Calculated properties

formula & symmetry & case & theory & remark & Voronoi spin population of the atom [electrons] \\
\hline
orthorhombic HfO$_2$ & Pca2$_1$ & In at the Hf position ($\mathrm{In_{Hf}}$), charge +1, spin 1, about C1 symmetry, nucleus: Hf with 7 O at 2.03 to 2.18 Å, 3.16 Å from the atom with the most spin & PBEsol on HSE06 geometries & a lower, rearranged state exists; the electron may be partly the host's own & -0.015 \\